Formula & Space group & System & Functional & Remark & Result \\
\hline
CoPdZnO$_4$ & No. 74 & - & DFT-PBEsol & - & heat of formation -1.0 eV/atom \\
CaCoNiSn$_2$ & No. 119 & - & PET-OMat-S (machine-learned potential) & - & heat of formation -0.3 eV/atom \\
C$_5$H$_8$F$_4$N$_2$O & No. 15 & at p = 2 GPa & PET-OMat-S+D3(BJ) (machine-learned potential) & without LO-TO splitting & highest Γ-point phonon frequency 3079 cm-1 \\
SrAl$_2$As$_2$ & No. 166 & - & DFT-r2SCAN & - & volume 25 Å³ per atom \\